Relaxed structures from a DFT study of one H2O molecule in amorphous Na2Si2O5

They can include metastable forms, forms that only their symmetry keeps from distorting, and reference structures, such as a clean host or a free molecule. Many lattices were held, and may come from another functional. Learned potentials proposed many of the starting structures, and made any amorphous part.

A cell of the film (24 Na, 60 O and 24 Si atoms), relaxed in r2SCAN+rVV10:
108
Lattice="11.2105 -0.1747 -0.1091 -0.1745 11.1245 -0.1094 -0.1014 -0.1019 11.551" pbc="T T T"
Si 7.426 4.898 -0.016
O 6.505 6.35 0.074
Na 9.243 8.073 0.277
Na 0.555 1.413 0.394
Si 2.068 4.439 0.624
O 1.418 10.326 0.602
Na 5.959 2.692 0.693
Na 9.863 3.555 1.071
O 5.952 8.683 1.27
O 1.253 3.329 1.407
O 7.632 4.198 1.394
O 8.547 0.164 1.46
Si 6.311 7.087 1.496
O 2.749 5.512 1.699
Na 3.311 1.593 1.888
O 10.917 8.487 1.851
Si 0.533 9.998 1.972
O 5.238 0.074 2.064
Na 0.675 6.663 2.108
O 11.071 0.062 2.235
O 7.77 7.079 2.229
O 5.19 6.348 2.386
Si 5.423 9.744 2.437
O 4.663 3.7 2.477
Si 4.088 5.158 2.606
Si 9.561 0.607 2.656
O 9.7 2.141 2.998
O 4.118 8.919 2.992
O 1.672 10.014 3.153
Na 5.435 1.826 3.537
Na 8.242 3.87 3.496
O 9.911 6.084 3.486
Na 0.754 2.985 3.641
Si 8.428 6.826 3.709
O 6.483 9.731 3.679
Si 2.788 9.082 3.827
O 9.069 -0.179 4.048
O 2.066 7.627 4.039
O 2.841 1.951 4.107
O 3.624 5.481 4.203
O 8.737 8.363 4.221
Na 10.976 8.284 4.337
O 0.989 5.366 4.536
Si 7.892 9.744 4.478
O 7.576 6.002 4.754
Si 2.329 6.214 4.837
Na 5.759 4.838 4.922
Si 10.59 5.407 4.923
O 6.932 2.749 5.033
O 9.992 3.972 5.189
Na 9.063 1.993 5.278
O 3.175 9.709 5.28
Si 3.204 1.857 5.622
O 4.805 1.423 5.901
O 10.458 6.57 5.996
O 7.63 9.901 6.03
O 0.542 9.725 6.081
Na 5.389 10.358 6.222
Si 2.001 10.252 6.306
Si 6.206 2.266 6.37
O 2.567 6.591 6.401
O 2.291 0.762 6.453
O 3.017 3.264 6.495
Na 9.819 10.541 6.539
Na 8.544 4.773 6.783
Na 8.386 7.712 6.857
O 5.548 3.66 7.055
O 7.024 1.467 7.462
Si 4.046 3.665 7.688
Na -0.02 8.027 7.726
O 2.533 9.811 7.782
Si 2.972 6.505 7.965
O 3.864 5.188 8.202
O 9.4 9.123 8.319
Na 7.366 10.45 8.331
O 3.928 7.721 8.438
O 8.025 6.267 8.545
O 10.439 0.468 8.637
Na 1.471 0.645 8.587
O 5.085 10.133 8.59
O 9.628 4.168 8.788
Si 3.745 9.337 8.761
O 3.898 2.654 8.915
O 1.651 6.447 8.885
Na 5.665 1.286 9.346
Na 5.934 5.843 9.296
Si 10.13 10.17 9.261
Na 8.148 2.495 9.374
Si 9.165 5.558 9.412
Na 10.905 2.551 9.484
O 10.495 6.601 9.651
O 0.5 9.799 9.668
O 1.694 1.968 10.225
Si 0.779 6.508 10.271
O 3.08 9.505 10.268
Si 3.198 2.427 10.432
O 6.628 3.91 10.401
O 7.308 0.43 10.584
Si 1.547 9.348 10.806
O 9.46 10.235 10.78
O 8.787 5.424 11.038
O 1.315 7.772 11.149
O 4.184 1.453 11.206
O 9.567 1.75 11.237
O 3.166 3.917 11.164
Na 5.156 10.611 11.246
O 0.893 5.253 11.282
Si 8.685 0.423 11.391
